{"formula": "InGaZnO4 in a low-density amorphous state at 5.53 g/cm³", "case": "Zn atom (bonded to 4 O; to 5 O without the defect; 2.18 Å from the defect) at an O vacancy (charge 0; the missing O was bonded to 1 In, 1 Ga and 2 Zn; nearest metals In at 1.9 Å, Zn at 2.0 Å, Zn at 2.2 Å, Ga at 2.3 Å and Zn at 3.6 Å)", "xc": "LAK on r2SCAN geometries", "remark": "such values missed their lab check; a learned potential made the glass; the sign means little, as η is near 1", "quadrupole coupling C_Q of ⁶⁷Zn [MHz]": -14.7}